According to GLLB-SC, AgB3O5 (Pna21) has a calculated ΔEg (smallest vertical gap minus band gap, GLLB-SC) of 0.00 eV.
According to GLLB-SC, Zn4GaAl5S12 (P1, triclinic) has a calculated ΔEg (smallest vertical gap minus band gap, GLLB-SC) of 0.05 eV.
At the GLLB-SC level, Rb2Cu2HfTe4 (P4_2/mcm, tetragonal) shows a calculated ΔEg (smallest vertical gap minus band gap, GLLB-SC) of 0.23 eV.